Calculated properties

When the ($\mathrm{Hf_{In}}$ + $\mathrm{Mg_{In}}$) complex in bixbyite In$_2$O$_3$ (charge +1, spin 1/2, on the In site with 6 O at a mean 2.18 Å and the In site with 6 O at a mean 2.19 Å, about C1 symmetry, nucleus: In with 6 O at 2.12 to 2.32 Å, 4.82 Å from the atom with the most spin) is calculated with DD-PBE0 on HSE06 geometries (remark: the isotropic part lacks core polarization), the A$_{iso}$(¹¹⁵In) is -56.3 MHz and the b(¹¹⁵In) (A∥ = a + 2b) is 1.54 MHz.